Calculated properties

When Hf2VS2Se4 in P3m1 is calculated with MS1, the net moment is 0.12 μB/atom. We ran SOGGA on Sn2V2SSe7 in P3m1 and found that its net moment is 0.04 μB/atom. When Mn3Ag5 in P2/m is calculated with r2SCAN meta-GGA, the net moment is 0.00 μB/atom. When VMo2TaO8 in P3m1 is calculated with r2SCAN-L, the net moment is 0.13 μB/atom. We ran DFT-LDA on FeCo3B4 in Pm (-2.25% uniaxial strain along [010]) and found that its net moment is 0.11 μB/atom. We ran r2SCAN+rVV10 on NbMoGa6 in P4/mmm (on the lattice of NbMoAl6) and found that its net moment is 0.10 μB/atom. When WCr2PtC in P4/mmm (-0.5% biaxial strain in the (001) plane) is calculated with HSE06 hybrid DFT, the net moment is 0.00 μB/atom. We ran r2SCAN meta-GGA on Mn2Rh3Sb in P-3m1 (+1.5% biaxial strain in the (0001) plane) and found that its net moment is 1.67 μB/atom. We ran r2SCAN meta-GGA on TiMnPdCd in Pmmm (+1.5% biaxial strain in the (010) plane) (remark: doubtful) and found that its net moment is 0.37 μB/atom. When CoZn in Pmmn is calculated with PBEsol+SOC, the net moment is 0.61 μB/atom. When Fe3Mn2Pt4Au3 in P2/m (on the lattice of Fe3Mn2Pt4Ni3) is calculated with HSE06 hybrid DFT, the net moment is 1.03 μB/atom. We ran WC on PbCr2O5 in P21/m (remark: not the ground state) and found that its net moment is 0.00 μB/atom.